DFT (PBEsol) gives VRuRhPt (Pmmm) a DOS within ~0.2 eV of EF of 0.588 states/eV per atom, a mean Fermi speed of 4.682 10⁵ m/s, a GH of 187.6 GPa, a Young's modulus (Voigt–Reuss–Hill average) of 465.9 GPa, a Poisson's ratio (Voigt–Reuss–Hill average) of 0.241 and an isotropic aggregate VP of 6.318 km s⁻¹.

PET-OMat-S (machine-learned potential) predicts that YScAlN3 (P3m1) (under uniaxial strain of -1% in the [0001] direction) has a volume per atom of 11.5 A^3/atom.

DFT (r2SCAN) predicts that SrCdSn (P63mc) has a lowest optical phonon frequency at Γ (imaginary shown as negative) of 65.70 cm-1.

DFT (r2SCAN) gives SrAcGaO4 (I4mm) (lattice parameters set to SrAcAlO4 values) a static k value of 18.3.

PET-OMAD-S (machine-learned potential) predicts that Ti8Mo2NiPt (I4/mmm) (+1.5% (100) biaxial strain) has a ΔE vs. the undeformed cell of 3.714 meV/atom and a mean in-plane normal stress in the tension-positive convention of 2.536 GPa.

HISS gives Ti3Zn2Ga (P4/mmm) a volume per atom of 15.3 A^3/atom.

optB88-vdW gives CuBC4N4 (copper(I) tetracyanoborate) (P-43m) (under uniaxial strain of -4.5% in the [001] direction) a ΔE vs. the undeformed cell of 1.093 meV/atom and a σ (uniaxial, tension positive) of -0.408 GPa.

SOGGA gives TiPdS2 (R-3m) a DOS within ~0.2 eV of EF of 0.628 states/eV per atom and a mean Fermi speed of 3.590 10⁵ m/s.

DFT (PBEsol) predicts that GdSiO (C2/m) (under uniaxial strain of -2% in the [11-20] direction) has a unit-cell parameter a of 6.487 Å, a b of 3.802 Å, a cell parameter along the c axis of 8.643 Å, a calculated density of 6.483 g/cm^3, a mean NN distance of 2.291 Å and a distance from silicon to the closest atom in its first coordination shell of 2.380 Å.

LAK gives Zr2AgIn (Pmmm) a DOS within ~0.2 eV of EF of 0.929 states/eV per atom and a mean Fermi speed of 3.910 10⁵ m/s.

MACE-MPA-0+D3(BJ) (machine-learned potential) gives K2OsO2BrCl3 (Fmm2) (remark: doubtful: the cell and its end members may not have kept one structure) a mixing enthalpy with respect to I4/mmm K2OsO2Cl4 and I4/mmm K2OsO2Br4 of 0.010 meV/atom.

WC predicts that HfZr2Ti3N6 (C2/m) (remark: doubtful: it includes the strain energy of another functional's geometry) has a mixing enthalpy with respect to R-3m HfTiN2 and R-3m ZrTiN2 of -0.213 meV/atom.

DFT (r2SCAN) predicts that Cu2In4SbPTe4 (C222) has a computed Eg^dir of 0.216 eV.

MACE-MPA-0 (machine-learned potential) predicts that vacancy-ordered double perovskite rubidium hexachlorostannate (under uniaxial strain of -1% in the [001] direction) has a ΔE vs. the undeformed cell of 0.091 meV/atom and a σ (uniaxial, tension positive) of -0.092 GPa.

TPSS gives ZrRhPdAg (Pmmm) a DOS within ~0.2 eV of EF of 0.214 states/eV per atom and a mean Fermi speed of 3.925 10⁵ m/s.

DFT (r2SCAN) gives D019 WCo3 (-3% biaxial (0001) strain at constant perpendicular cell length) a magnetization M of 0.39 μB per atom.

DFT (r2SCAN) predicts that AgCu4Al3 (P3m1) has a bulk resistivity at room temperature of 11.5 μΩ cm.

DFT (PBEsol) predicts that HfMo5Ge2 (P-4m2) (remark: without LO-TO splitting) has a top zone-centre optical mode of 309 cm-1.

DFT (PBEsol) predicts that Zr6Ag3AlIn2 (Cmmm) has a volume per atom of 19.7 A^3/atom.

PBEsol+DMFT predicts that 3R-copper aluminum oxide (under uniaxial strain of -2% in the [0001] direction) has a largest local d moment surviving at long times in the paramagnet of 0.002 μ_B and a largest instantaneous d-shell magnetic moment of 0.374 μ_B.

DFT (PBEsol) predicts that PtRh2Zn (Cmmm) has a lowest optical phonon frequency at Γ (imaginary shown as negative) of 76.03 cm-1.

PET-OMat-S (machine-learned potential) gives SnGeSi4 (Cm) a lowest optical phonon frequency at Γ (imaginary shown as negative) of 84.72 cm-1, a lattice thermal conductivity at 300 K, averaged over x, y and z of 30.09 W/(m K) and a direction-averaged lattice contribution to the thermal conductivity at 300 K with every element isotopically pure of 32.82 W/(m K).

rSCAN gives NbGa (Cmcm) (-1.5% (010) biaxial strain) (remark: doubtful: the average over energy may be far from the value at the Fermi level itself, and can even change the other way) a DOS within ~0.2 eV of EF of 0.242 states/eV per atom.

hybrid DFT (HSE06) gives MgAgAs-type LuNiSb (at p = 4 GPa) a computed Eg^dir of 1.609 eV.